Within r2SCAN meta-GGA, VAuS2 [P63/mmc] is found to have a D_calc of 7.55 g/cm³, an E_hull (compound itself excluded from the hull) of -21 meV/atom and an atomization energy per atom of 4.34 eV/atom.
rock-salt SnSe [Fm-3m] was studied in HSEsol, where its D_calc equals 6.27 g/cm³ and its E_hull (compound itself excluded from the hull) equals 37 meV/atom. Measurements on SnSe (Pnma) find a density of 6.18 g/cm³ (theoretical (fully dense) density).
Within r2SCAN meta-GGA, MnBaO3 [P-6m2] is found to have a D_calc of 6.18 g/cm³, an E_hull (compound itself excluded from the hull) of 5 meV/atom and an atomization energy per atom of 5.37 eV/atom. Measurements on MnBaO3 (β, hexagonal, P63/mmc) find a density of 6.07 g/cm³ (pycnometry).
Within r2SCAN meta-GGA, IrPtLi2Te4 [P-3m1] is found to have a D_calc of 8.32 g/cm³, an E_hull (compound itself excluded from the hull) of 120 meV/atom, an atomization energy per atom of 3.69 eV/atom and an electronic DOS g(EF) of 0.49 per eV per atom.
Within r2SCAN meta-GGA, IrLi2P [P63/mmc] is found to have a D_calc of 6.98 g/cm³, an atomization energy per atom of 4.01 eV/atom and an electronic DOS g(EF) of 0.36 per eV per atom.
InK2BrF4 [P4/mmm] was studied in r2SCAN meta-GGA, where its D_calc equals 4.11 g/cm³, its E_hull (compound itself excluded from the hull) equals 61 meV/atom and its atomization energy per atom equals 3.76 eV/atom.
Within r²SCAN+U, CoB2O4 [Pc] is found to have a D_calc of 4.06 g/cm³ and an E_hull (compound itself excluded from the hull) of 53 meV/atom.
Within DFT (PBE), Ru2SmSi2 [I4/mmm] is found to have a D_calc of 7.91 g/cm³, an E_hull (compound itself excluded from the hull) of -150 meV/atom and an electronic DOS g(EF) of 0.48 per eV per atom.
CrSO4 [C2/c] was studied in r²SCAN+rVV10, where its D_calc equals 3.40 g/cm³, its E_hull (compound itself excluded from the hull) equals 180 meV/atom and its atomization energy per atom equals 4.71 eV/atom.
MgNa5SiP [P-6m2] was studied in LAK, where its D_calc equals 1.82 g/cm³.
TlMnCrSe3 [Cmcm] was studied in r2SCAN meta-GGA, where its D_calc equals 6.45 g/cm³, its E_hull (compound itself excluded from the hull) equals 55 meV/atom, its atomization energy per atom equals 3.47 eV/atom and its electronic DOS g(EF) equals 0.24 per eV per atom.
Ni3Rb2S4 [P63/mmc] was studied in DFT (PBE), where its D_calc equals 3.65 g/cm³ and its atomization energy per atom equals 3.86 eV/atom.